Task: estimate the DFT (r2SCAN) result for CaCeNb2O8 (space group #5).
Answer: mass density 5.44 g cm⁻³ and cohesive energy of the solid 6.73 eV atom⁻¹

Task: estimate the DFT (r2SCAN) result for BaGePb (space group #62).
Answer: mass density 6.69 g cm⁻³, signed distance to the hull of all other phases (positive above) 54 meV/atom and cohesive energy of the solid 3.49 eV atom⁻¹

Task: estimate the r2SCAN+U result for BeNiO2 (space group #156).
Answer: mass density 4.95 g cm⁻³ and signed distance to the hull of all other phases (positive above) 198 meV/atom

Task: estimate the rev-vdW-DF2 result for Ag2Li2Pd (space group #166).
Answer: mass density 7.25 g cm⁻³ and Fermi-level density of states 0.28 per eV per atom

Q: What does DFT (r2SCAN) give for Be2Zr (space group #194)?
A: The mass density is 4.43 g cm⁻³, the cohesive energy of the solid is 4.62 eV atom⁻¹ and the Fermi-level density of states is 0.254 per eV per atom.
When Be2Zr (P6/mmm) is measured, the density is 4.429 g/cm³ (X-ray density).

Task: estimate the DFT (r2SCAN) result for B2ReTa4W2 (space group #65).
Answer: mass density 16.97 g cm⁻³, cohesive energy of the solid 8.05 eV atom⁻¹ and Fermi-level density of states 0.29 per eV per atom

Q: What does DFT (r2SCAN) give for BaBe2S3 (space group #63)?
A: The mass density is 3.46 g cm⁻³, the signed distance to the hull of all other phases (positive above) is 14 meV/atom and the cohesive energy of the solid is 4.69 eV atom⁻¹.

Q: What does SCAN give for Nb3O6Sc (space group #182)?
A: The mass density is 5.80 g cm⁻³.